| crystal | case | theory | remark | net atomic charge on the attacked Ti (Bader) [e] | QTAIM charge of the leaving O atom [e] |
|---|---|---|---|---|---|
| amorphous SrTiO₃ network | reaction Ti-O + HCl → Ti-Cl + H-O of one molecule with one Ti-O bond, at one 2.12 Å bond picked as typical, with the attacked Ti bonded to 5 O, and the leaving O to 2 Ti and 2 Sr at angles of 97°, 100° and 134° to the bond, before the molecule comes | r2SCAN+rVV10 | a learned potential made the glass | 2.23 | -1.32 |
| amorphous TiO₂ network | reaction Ti-O + H2S → Ti-SH + H-O of one molecule with one Ti-O bond, at one 1.94 Å bond picked as typical, with the attacked Ti bonded to 6 O, and the leaving O to 3 Ti at angles of 113° and 134° to the bond, before the molecule comes | r2SCAN+rVV10 | a learned potential made the glass | 2.32 | -1.14 |